Simulation summary

Task: estimate the rev-vdW-DF2 result for the elementary step N$_2$O* → NO* + N* on CO-covered Ru(0001) with 9.8 preadsorbed CO per nm² (1.02 nm² cell) (remark: the barrier may be too high, as the path starts above the reactants' lowest state).
Answer: N-N distance in the transition state (breaking bond) 1.53 Å, magnitude of the transition state's imaginary frequency (rigid slab) 155 cm-1, net Bader charge on the adsorbate in the transition state -0.69 e and zero-point correction to the forward barrier -0.08 eV